amorphous Al₂O₃ surface bearing 7.2 OH groups per nm², reaction [C4H9O3P]H* + Ru(EtCp)2 → [C4H9O3P]Ru(EtCp)* + EtCpH (Ru(EtCp)2 = bis(ethylcyclopentadienyl)ruthenium) at a full inhibitor layer of butylphosphonic acid (bound by BuPO3H2 + OH* → PC4H10O3* + H2O; 5.4 per nm²), 1.11 nm² cell by r2SCAN+rVV10 (remark: an unconfirmed saddle; one patch of a glass that a learned potential made; the reference layer relaxed to a lower form; the slab has a lower form) -> reacting H-C distance at the transition state 1.38 Å, reacting Ru-O distance at the transition state 2.31 Å, reacting O-H distance at the transition state 1.25 Å, reacting Ru-C distance at the transition state (shortest of 5) 2.24 Å, reacting Ru-C distance at the transition state (longest of 5) 3.12 Å
reaction Mo((CH3)3CN)(N(CH3)2)* → Mo((CH3)3CN)* + N(CH3)2* on Mo(110) by RPBE//rev-vdW-DF2 (remark: this method puts whole depositions too far uphill; a bond is so stretched that an adsorbate may be little more than its pieces; a ligand is bound by another atom than usual) -> reaction energy (each species adsorbed separately) -0.16 eV
monoclinic HfO₂, H interstitial defect complexed with the O self-interstitial, in its lowest form at each charge by DFT-HSE06 (remark: not checked against measurements) -> transition level above the valence band top at a hydrostatic volume change of -1.5% (+1/-1) 2.083 eV, transition level above the valence band top at a hydrostatic volume change of +1.5% (+1/-1) 2.060 eV, transition level above the valence band top at -2% biaxial strain in the (001) plane (+1/-1) 2.064 eV, transition level above the valence band top at +2% biaxial strain in the (001) plane (+1/-1) 2.093 eV, transition level above the valence band top at -1% strain under uniaxial stress along [100] (+1/-1) 2.075 eV, transition level above the valence band top at +1% strain under uniaxial stress along [100] (+1/-1) 2.048 eV
nonpolar o-phase (Pbcn) ZrO₂ (100) film with 8 layers of metal ions and vacuum on both sides, indexed on a 5.0 × 5.6 × 5.2 Å cell, bare by r2SCAN+rVV10 (remark: not checked against measurements; the Pbcn crystal isn't quite a minimum; it may have no barrier to the lower form; only metastable) -> surface energy (mean of both faces) 2.12 J/m², energy relative to the bulk monoclinic (P21/c) phase 622.8 meV per cation, energy above the lowest structure found for this film 115 meV per cation, magnitude of the difference between its faces' vacuum levels 0.00 eV
reduced-density amorphous InGaZnO₄ (ρ = 5.24 g cm⁻³), O atom (bonded to 1 In, 1 Ga and 2 Zn; 3.87 Å from the defect) at interstitial H (charge +1; as a hydroxyl; nearest metals Zn at 2.7 Å, Zn at 2.7 Å, Zn at 2.7 Å, Zn at 3.5 Å and In at 3.8 Å) by DFT-r2SCAN (remark: not checked against measurements; a learned potential made the glass; without the cell's charged background, about 0.2 eV higher per unit of positive charge; with the core hole its sign may differ) -> initial-state O 1s binding-energy shift (relative to its element's mean in the defect-free film) 0.49 eV, initial-state O 1s binding-energy shift (relative to the same atom without the defect) 0.08 eV
C (Fd-3m), F migration by the interstitial mechanism, path: the lowest for long-range travel, charge -1 by DD-r2SCAN (remark: depends on the cell's size) -> migration barrier 0.92 eV
surface reaction CH₃CCH₃* → CH₃CCH₂* + H* on the Al-terminated γ-TiAl(110) surface by optB88-vdW//rev-vdW-DF2 (remark: the same calculation in rev-vdW-DF2 missed its lab check) -> activation barrier from the adsorbed reactant 1.05 eV
substitutional Si at the Ni site of the Σ5 (210)[001] symmetric tilt grain boundary in CsCl-type NiAl, substituting on the most open Ni site, one solute atom per 0.73 nm² by DFT-r2SCAN (remark: not checked against measurements) -> segregation energy from a substitutional site in bulk NiAl (negative if bound) -0.25 eV
hexagonal yttrium nickel aluminum germanide (Y₃NiAl₃Ge₂) (P6̄2m, hexagonal), r2SCAN structure by r2SCAN + SOC -> product ρλ of resistivity and mean free path (constant mean free path, along a) 19.4 ×10⁻¹⁶ Ω m², product ρλ of resistivity and mean free path (constant mean free path, along c) 30.7 ×10⁻¹⁶ Ω m², product ρλ of resistivity and mean free path (constant mean free path, from the conductivity's mean over directions) 22.1 ×10⁻¹⁶ Ω m²
surface reaction CHNC(CH₃)NC(ads) + O(ads) → CNC(CH₃)NC(ads) + OH(ads) on Co(0001) by r2SCAN+rVV10//rev-vdW-DF2 (remark: not checked against measurements) -> reaction energy (each species adsorbed separately) -0.47 eV
Si-terminated Mo₃Si(110) with one Mo atom 1.5 Å below the surface replaced by Sn, Sn relaxes off the site by RPBE on rescaled rev-vdW-DF2 geometries (remark: the same calculation in rev-vdW-DF2 missed its lab check on pure metals) -> substitution energy (Sn taken from solid α-Sn, Mo returned to solid Mo) 1.28 eV, segregation energy (from the like site 4.1 Å deep, negative if this site is favored) -1.63 eV
monoclinic ordered Hf₀.₅Zr₀.₅O₂ (Pc, monoclinic), N substitutional on O, polar orthorhombic phase, Hf and Zr in alternate (001) planes, charge +1, at a 3-fold site of O, C1 symmetry by HSE06 at r2SCAN's lattice -> bond length N-O (at the defect) 1.505 Å